Calculated properties

We ran ωB97M-V//ωB97X-D3(BJ) on the gas-phase DI channel e⁻ + CH2ClBr → 2e⁻ + CHClBr⁺ + H and found that its thermochemical threshold energy at 0 K is 12.21 eV.